Formula & Space group & Case & Theory & Remark & Result \\
\hline
InGaZnO$_4$ quenched into the amorphous state at 3 K ps⁻¹ & - & Ga atom (bonded to 4 O; to 5 O without the defect; 2.44 Å from the defect) at an O vacancy (charge +2; the missing O was bonded to 1 In and 2 Ga; nearest metals Ga at 2.4 Å, Zn at 2.7 Å, Ga at 2.7 Å, In at 2.8 Å and Zn at 2.8 Å) & LAK on r2SCAN geometries & such values missed their lab check; a learned potential made the glass; the sign means little, as η is near 1 & C_Q (e²qQ/h) of ⁷¹Ga -14.0 MHz \\
F-43m GaAs containing 8.1×10²⁰ cm⁻³ of Si_Ga defects (3.7% of Ga sites) & - & neutral dopants on a regular lattice, r2SCAN cell of the dopant-free crystal, SOC off & TASK on r2SCAN geometries & the same calculation in HSE06 missed its lab check; the sampled k-points may miss some valleys & Fermi level position above the VBM 2.127 eV; increase in the optical gap ΔE$_g$,opt 0.654 eV; electron conductivity effective mass 0.214 mₑ; plasma energy E$_p$ without background dielectric screening 2.29 eV \\
reaction 2 Co(Me-amd)2(g) + SiH2Cl2(g) → Co2Si(s) + 2 HMe-amd(g) + 2 CH3NCNCH3(g) + C2H4(g) + 2 HCl(g) & - & HMe-amd: N,N'-dimethylacetamidine, Me-amd: N,N'-dimethylacetamidinate & rev-vdW-DF2 & this method missed its lab check, putting depositions too far uphill & electronic reaction energy ΔE$_r$ 0.85 eV; Gibbs free energy of reaction at 200 °C and 1 bar partial pressure of each gas -1.93 eV; Gibbs free energy of reaction at 300 °C and 1 bar partial pressure of each gas -2.47 eV; Gibbs free energy of reaction at 400 °C and 1 bar partial pressure of each gas -3.01 eV \\
the reaction NbCl4* → NbCl3* + Cl* on Si-terminated NbSi2(10-12) & - & - & harmonic transition-state theory on optB88-vdW//rev-vdW-DF2 & the same calculation in rev-vdW-DF2 missed its lab check on barriers; the surface itself rearranges; the saddle is mainly another motion than the bond's breaking & log10(k$_{rev}$/s⁻¹) at 300 °C, per site at unit coverages 5.2 \\
beta-Ga$_2$O$_3$ & - & Cr substituting for Ga (CrGa), most stable configuration of each charge state & DD-r2SCAN & the supercell may bias an open shell's anisotropy; not checked against measurements & P$_{min}$ (q = +1, E$_F$ at VBM), lowest principal value of the elastic dipole tensor P$_{ij}$ (P > 0 for expansion) -3.5 eV; intermediate principal value of the elastic dipole tensor (positive = expansive) for charge state +1, Fermi level at the VBM -2.6 eV; largest eigenvalue of the defect force-dipole tensor at charge +1, with the Fermi level at the valence band edge (positive when the defect expands the lattice) -0.7 eV \\
rocksalt-structured Al$_{0.67}$Sc$_{0.33}$N with substitutional Lu at a cation fraction of 8.33% & - & fully relaxed, single Al$_{28}$Sc$_{16}$Lu$_4$N$_{48}$ SQS & GGA-PBEsol & the same calculation in r2SCAN+rVV10 missed its lab check & relative energy (wurtzite phase = 0) 28.3 meV per formula unit \\
gas-phase DEA reaction CCl$_2$I + e⁻ → CCl$_2$ + I⁻ & - & - & ωB97M-V//ωB97X-D3(BJ) & not checked against measurements & minimum energy thermochemically required for the reaction at 0 K -1.42 eV \\
polar orthorhombic (Pca21) ZrO2 with Lu on 6.25% of the cation sites and compensating vacancies on 1.56% of the O sites & - & stress-free, one quasi-random Zr30Lu2O63 cell & r2SCAN+rVV10 & - & average volume per cation 34.14 Å³; mean displacement of the anions along the polar axis from the cubic fluorite positions 0.271 Å \\
In-Zn-O in the amorphous phase (In:Zn at. ratio 1:2) & - & 48 Zn atoms, melt-quench model no. 2, without defects & LAK on r2SCAN geometries & such values missed their lab check; a learned potential made the glass & avg. ⁶⁷Zn QCC magnitude (C_Q, all sites) 22.5 MHz; magnitude of the ⁶⁷Zn quadrupole coupling constant C_Q averaged over the 39 atoms with 4 O nearest neighbors 22.6 MHz; magnitude of the ⁶⁷Zn quadrupole coupling constant C_Q averaged over the 7 atoms with 5 O nearest neighbors 13.7 MHz \\
amorphous Ga-Zn oxide (Ga:Zn = 1:1) & - & O atom (neighbours Ga at 1.84 Å (which has 4 O), Zn at 1.86 Å (3 O), Zn at 1.87 Å (4 O); 2.8 Å from the defect) at interstitial H (charge 0; as H on metal; nearest metals Zn at 1.8 Å, Zn at 1.9 Å, Zn at 3.0 Å, Ga at 3.2 Å and Zn at 3.3 Å) & HSE06 on r2SCAN geometries & a learned potential made the glass; the structure isn't a minimum in HSE06; this form is never the stable one in HSE06 & atomic s spin population ρ$_s$ in the PAW sphere 0.002 electrons; α minus β p-electron population in the atom's PAW sphere 0.077 electrons \\
amorphous Ta2O5 with 4.7 OH per nm² & - & reaction O-H* + HfCl4 → O-HfCl3* + HCl at a full inhibitor layer of bis(dimethylamino)dimethylsilane (bound by SiMe2(NMe2)2 + H* → SiC4H12N* + C2H7N; 3.1 per nm²), 1.27 nm² cell & rev-vdW-DF2//r2SCAN+rVV10 & not checked against measurements; one patch of a glass that a learned potential made; the separated products may be too high; the slab has a lower form & reaction energy from the separated reactants to the separated products 1.12 eV \\
gaseous Rh(hfac)(cod) & - & name: (1,5-cyclooctadiene)(hexafluoroacetylacetonato)rhodium & ωB97M-V//ωB97X-D3(BJ) & not checked against measurements & vertical ionisation energy (VIE) 7.76 eV; adiabatic ionization energy 7.50 eV; vertical electron affinity 0.94 eV; adiabatic electron affinity (EA_a) 1.42 eV; first VDE of the corresponding monoanion 1.78 eV \\
reaction of [Co(H$_2$O)$_6$]²⁺ with C$_2$H$_2$N$_3$⁻ in water to give [Co(C$_2$H$_2$N$_3$)(H$_2$O)$_5$]⁺ and H$_2$O & - & ligand, in any protonation state: 1,2,4-triazole & r2SCAN-D4/SMD//B3LYP-D4 with 12 explicit outer waters & the same calculation in ωB97M-V/SMD missed its lab check; the method's mean absolute error on like measurements is 1.9 log units & log stability constant (log₁₀ K) at 25 °C 6.8 \\
GeAsSe & Pnna & interstitial Na & r2SCAN+rVV10 & this charge state isn't settled & QTAIM charge of the Na atom with the defect in the -1 charge state 0.84 e \\
beta-Si3N4 & P63/m & Mg on Si's site next to O on N's site, charge 0, spin 1/2, on the N site with 3 Si at a mean 1.74 Å, about C1 symmetry, nucleus: N with 3 Si at 1.74 to 1.77 Å, 2.85 Å from the atom with the most spin & DD-PBE0 on HSE06 geometries & - & ¹⁴N isotropic hyperfine coupling constant 6.34 MHz; ¹⁴N anisotropic hyperfine constant b (A∥ = a + 2b) 5.14 MHz; ¹⁴N nuclear quadrupole coupling constant -1.44 MHz; N↑ − N↓ in the atom's Voronoi cell 0.089 electrons \\
the gas-phase dissociative electron attachment e⁻ + IrBr4 → IrBr3⁻ + Br & - & - & CCSD(T)//ωB97X-D3(BJ) & not checked against measurements; a ground state's spin is unsure & minimum energy thermochemically required for the reaction at 0 K -1.68 eV \\
monoclinic HfO2 & P21/c & F on O's site next to interstitial H, charge -1, spin 1/2, on the O site with 3 Hf at a mean 2.08 Å, about C1 symmetry, nucleus: Hf with 6 O at 2.10 to 2.20 Å and 1 F at 2.19 Å, with the most spin & PBEsol on HSE06 geometries & this charge is never the stable one & N↑ − N↓ in the atom's Voronoi cell 0.196 electrons \\
cubic ZnS & F-43m, cubic & shear displacement of 1/2[1-10] across the (111) slip plane, on the shuffle plane & PBEsol on r2SCAN geometries & not checked against measurements & unstable stacking fault energy γ$_{usf}$ with relaxation only normal to the slip plane 937 mJ/m² \\
gaseous triethoxoaluminium (Al(OEt)3) & - & O atom (bonded to C and Al; one of 3 alike), one molecule in free space & r2SCAN on r2SCAN+rVV10 geometries & - & initial-state Bader charge of O (no core hole) -1.40 e; O Bader charge (core-hole state, incl. hole charge) -0.77 e \\
two-atom system of uncharged K and Sc in free space & - & spin-polarized (unrestricted), lowest state found & scalar-relativistic r2SCAN & - & difference between the numbers of majority- and minority-spin electrons at 2 Å 2; difference between the numbers of majority- and minority-spin electrons at 2.2 Å 2; difference between the numbers of majority- and minority-spin electrons at 2.4 Å 2; difference between the numbers of majority- and minority-spin electrons at 2.6 Å 2; difference between the numbers of majority- and minority-spin electrons at 2.8 Å 2 \\
a-Al$_2$O$_3$ on a-SiO$_2$ & - & Al atom (bonded to 3 O at 1.73 to 1.87 Å and 1 Al at 2.58 Å; 1.2 Å from the defect's centre; 3.8 Å into the amorphous Al2O3 from the interface) at an O vacancy (charge 0; 4.4 Å into the amorphous Al2O3 from the interface) in a stack & PBEsol ΔSCF on HSE06 geometries & atoms' shifts narrowly missed their lab check; one small model of the interface; includes a wider rearrangement of the stack; atoms move off their sites; the frozen core made Al's shifts 12% off in test molecules & Al 2p binding energy shift relative to the average inside the defect-free amorphous Al$_2$O$_3$ -0.90 eV; Al 2p initial-state shift with respect to the average binding energy in the interior of the amorphous Al$_2$O$_3$ without the defect -0.48 eV; core-hole screening part of the aluminum 2p XPS peak shift from the mean position inside the defect-free amorphous Al$_2$O$_3$ layer -0.42 eV \\
NiSi & Pnma & S trapped at a vacancy of Ni, S next to 4 Si and 1 Ni, including the vacancy's formation, S taken from H2S with release of H2, removed Ni referred to the pure element & PBEsol on rescaled r2SCAN geometries & not checked against measurements & solution energy E$_{sol}$ excluding zero-point energy 3.52 eV; ZPE-corrected solution energy (ZPE from r2SCAN) 3.43 eV \\
two-atom system of uncharged Kr and I in free space & - & lowest-energy state found, with respect to the isolated atoms & scalar-relativistic LDA & not checked against measurements & interatomic potential energy U(r) at r = 0.3 Å 11108.0 eV; interatomic potential energy U(r) at r = 0.35 Å 7594.1 eV; interatomic potential energy U(r) at r = 0.4 Å 5260.0 eV; interatomic potential energy U(r) at r = 0.45 Å 3726.8 eV; interatomic potential energy U(r) at r = 0.5 Å 2736.0 eV; interatomic potential energy U(r) at r = 0.6 Å 1586.1 eV \\
outward diffusion of C at the Al/Ni-terminated NiAl(110) surface & - & 1.4 C atoms/nm², from its most stable site up to 2.15 Å deep to that on the surface & RPBE on rescaled rev-vdW-DF2 geometries & not checked against measurements & energy barrier for the entire pathway, neglecting zero-point vibrational energy 0.03 eV \\
one Ne atom on free-standing monolayer 1H-MoS2 with one Mo vacancy & - & - & RPBE-D3(0) on r2SCAN+rVV10 geometries & r2SCAN+rVV10 missed its lab check on the few such cases measured; partly strain, at r2SCAN+rVV10's lattice constant & ΔE$_{TS}$ for permeation (vs. free gas) 2.68 eV; energy barrier E$_b$ for crossing the membrane from the physisorption well 2.72 eV; energy barrier from the in-pore well to the highest point of the permeation path 0.72 eV \\
free-standing h-BN monolayer with one six-membered ring removed, plus one Na adatom & - & - & HSE06+rVV10 on r2SCAN+rVV10 geometries & the same calculation in r2SCAN+rVV10 missed its lab check & E$_{bind}$ at the most favourable binding site, free-atom reference, positive when bound 3.14 eV; ΔE at the most stable site, relative to an adatom on the defect-free sheet -3.01 eV \\
GaN & P6$_3$mc, hexagonal & ordered alloy with Al substituting for 1 of 2 Ga atoms, WZ, GaAlN$_2$ cell, P3m1, net charge 0, full Al (0001) planes, pure shear on the (10-10)[-12-10] slip system, other σ$_{ij}$ relaxed & r²SCAN & - & elastic strain energy per atom at a shear strain of 1.4% 0.8 meV/atom; elastic strain energy per atom at a shear strain of 3.5% 5.2 meV/atom; elastic strain energy per atom at a shear strain of 7% 20.5 meV/atom; elastic strain energy per atom at a shear strain of 10.5% 45.3 meV/atom; elastic strain energy per atom at a shear strain of 14% 78.5 meV/atom; elastic strain energy per atom at a shear strain of 17.5% 118.7 meV/atom \\
amorphous In-Ga-Zn-O (In:Ga:Zn = 2:1:2) & - & Ga atom (bonded to 4 O at 1.82 to 1.87 Å), melt-quench model no. 1, without defects & HSE06 on r2SCAN geometries & such values missed their lab check; a learned potential made the glass & C_Q (e²qQ/h) of ⁷¹Ga 11.5 MHz \\
Ga-Zn-O in the amorphous phase (Ga:Zn at. ratio 2:1) & - & O atom (bonded to 3 Ga at 1.85 to 2.00 Å), melt-quench model no. 2, without defects & r²SCAN & such values missed their lab check; a learned potential made the glass & ¹⁷O C_Q 4.81 MHz; quadrupolar asymmetry parameter η$_Q$ 0.33 \\
RuAl(110) slab, initially bare, with F surface coverage of 12.0 atoms per square nanometre & - & removal of one surface atom as Ru(g), 1.00 nm^2 surface supercell & RPBE//r2SCAN+rVV10 & not checked against measurements; a rebuilt layer, which a real surface needn't reach; an upper bound; r2SCAN+rVV10's magnetism here may be an artefact & energy of removal at the most favourable site found, using surface ligands where any are needed 6.82 eV \\
gas-phase dissociative electron attachment e⁻ + SiCl3(dmae) → SiCl3⁻ + dmae & - & dmae: 2-dimethylaminoethoxo & ωB97M-V//ωB97X-D3(BJ) & not checked against measurements & minimum energy thermochemically required for the reaction at 0 K 2.10 eV \\
gas-phase dissociation SnF(dmamp) → SnF + dmamp & - & dmamp: 1-dimethylamino-2-methyl-2-propoxo & r2SCAN-D4//ωB97X-D3(BJ) & not checked against measurements & bond dissociation energy (BDE) at 0 K 4.03 eV \\